| Compound | Space group | Case | Theory | Remark | Top optical phonon [cm⁻¹] |
|---|---|---|---|---|---|
| TiTa3Al2C2 | P3m1 | - | SevenNet-l3i5 (machine-learned potential) | without LO-TO splitting | 630 |
| rock-salt YSb | Fm-3m | on the lattice of LaSb | PET-OMAD-S (machine-learned potential) | without LO-TO splitting | 107 |
| MoTa2N3 | No. 174 | - | DFT-PBEsol | without LO-TO splitting | 673 |
| full-Heusler SnPd2Sc | - | - | DFT-PBEsol | without LO-TO splitting | 212 |